Task: estimate the rev-vdW-DF2 result for Ta_2 supported on hydroxylated α-Al$_{2}$O$_{3}$ (0001) with 15.3 bridging OH/nm² (lowest form found, unreacted with the surface) (remark: the same calculation in r2SCAN+rVV10 missed its lab check; rests on an intact structure that is metastable against reacting with the surface).
Answer: island binding energy per atom with respect to well-separated adatoms (> 0 if bound) 1.90 eV, E$_{detach}$ (one atom to an isolated adatom) 3.80 eV, energy per atom above the bulk-metal reference 4.89 eV and per-atom atomization energy of the supported cluster, to free atoms and the bare surface 3.36 eV